Au2GeLaSi [I4mm, No. 107] by r²SCAN → absorption cross section per particle volume (C_abs/V) for a small sphere immersed in water, 400 to 700 nm 14 μm²/μm³, absorption cross section per particle volume (C_abs/V) for a small sphere immersed in water, 700 to 1350 nm 6.2 μm²/μm³
Ca3Ni2P4Zn2 [P-3m1, No. 164] by r²SCAN → absorption cross section per particle volume (C_abs/V) for a small sphere immersed in water, 400 to 700 nm 12 μm²/μm³, absorption cross section per particle volume (C_abs/V) for a small sphere immersed in water, 700 to 1350 nm 11 μm²/μm³
NNi8 [Fm-3m, No. 225] by r²SCAN → absorption cross section per particle volume (C_abs/V) for a small sphere immersed in water, 400 to 700 nm 17 μm²/μm³, absorption cross section per particle volume (C_abs/V) for a small sphere immersed in water, 700 to 1350 nm 4.4 μm²/μm³
CuLaPtSn2 [I-4m2, No. 119] by r²SCAN → absorption cross section per particle volume (C_abs/V) for a small sphere immersed in water, 400 to 700 nm 18 μm²/μm³, absorption cross section per particle volume (C_abs/V) for a small sphere immersed in water, 700 to 1350 nm 8.3 μm²/μm³
Ca3Ni2As4 [C2/m] by r²SCAN → absorption cross section per particle volume (C_abs/V) for a small sphere immersed in water, 400 to 700 nm 15 μm²/μm³, absorption cross section per particle volume (C_abs/V) for a small sphere immersed in water, 700 to 1350 nm 4.6 μm²/μm³
Zn5GaAl6 [C2/m] by r²SCAN → absorption cross section per particle volume (C_abs/V) for a small sphere immersed in water, 400 to 700 nm 4.1 μm²/μm³, absorption cross section per particle volume (C_abs/V) for a small sphere immersed in water, 700 to 1350 nm 1.3 μm²/μm³
Mg5Pt6Zn [Cmmm, No. 65] by r²SCAN → absorption cross section per particle volume (C_abs/V) for a small sphere immersed in water, 400 to 700 nm 19 μm²/μm³, absorption cross section per particle volume (C_abs/V) for a small sphere immersed in water, 700 to 1350 nm 5.1 μm²/μm³
BaCaInGa [F-43m] by r²SCAN → absorption cross section per particle volume (C_abs/V) for a small sphere immersed in water, 400 to 700 nm 28 μm²/μm³, absorption cross section per particle volume (C_abs/V) for a small sphere immersed in water, 700 to 1350 nm 6.5 μm²/μm³